ordered AlTe₀.₅Se₀.₅, S_Se center in a sheet, site fraction 1/12 / DFT-HSE06 / calculated largest energy gap near the Fermi level 2.333 eV / calculated HOMO-LUMO energy gap ΔEHL 2.333 eV
ordered Cd₀.₇₅Zn₀.₂₅Cl₂ (#12), ultrathin sheet, 1 layer thick / MACE-MPA-0+D3(BJ) (machine-learned potential) / formation energy from the elements -1.2 eV per atom
Bi2O2Se (I4/mmm), (101) surface, 3.7 Å film / DFT (LDA) / calculated energy gap 1.7 eV
Li3Ga2AlS5O (Cm) / SevenNet-0 (machine-learned potential) / Voigt–Reuss–Hill shear modulus 27.80 GPa / modulus of elasticity (Hill average) 71.30 GPa / highest Γ-point phonon frequency of the simulation cell 475.1 1/cm / Li₃Ga₂AlO₆–Li₃Ga₂AlS₆ mixing energy (C2/m endmembers as reference) 51.93 meV atom⁻¹ / ν_VRH 0.282 / isotropic aggregate VP 5.376 km s⁻¹
CN₂TiW₂ (#187) / DFT-PBEsol / bulk elastic modulus 365 GPa
CrB-type GeY, (010) surface, 5.4 Å thick film / PW91 / density of states N(E) averaged over approximately EF ± 0.2 eV 1.006 states/eV per atom
In2PAs (P-4m2), neutral P-on-In antisite, 32-atom cell / DFT-PBE / calculated HOMO-LUMO energy gap ΔEHL 0.196 eV / calculated largest energy gap near the Fermi level 0.204 eV
CdO₆SnTiZn (#146) / MACE-MPA-0 (machine-learned potential) / bulk elastic modulus 66 GPa
BrInO₃Sn (#47) / DFT-PBE / density of states N(E) averaged over approximately EF ± 0.4 eV 0.118 states/eV per atom
InNP₃Y₃ (#123) / DFT-r2SCAN / formation energy from the elements -1.2 eV per atom
LiFeP (P4/nmm), (100) surface, 3.6 Å film / DFT-PBEsol (remark: doubtful) / work function φ 4.0 eV
AgGa₂Ta (#69) / MACE-MPA-0 (machine-learned potential) / volume per atom 17 Å^3/atom
ordered In₀.₇₅Ga₀.₂₅Se₀.₅S₀.₅ (#6) / DFT-PBE / lattice constant a 5.089 angstrom / b lattice parameter 4.005 angstrom / c-axis lattice parameter 10.57 angstrom
HfSnTe₄ (#10) / r2SCAN+D3(BJ) / volume per atom 32 Å^3/atom
Cd₃Os₄Si₃ (#12) / DFT-r2SCAN / density of states N(E) averaged over approximately EF ± 0.2 eV 0.655 states/eV per atom
ordered CdSe₀.₆Te₀.₄ (#44), (100) surface, 9.0 Å thick film / PBEsol+D3(BJ) / ionisation energy 5.6 eV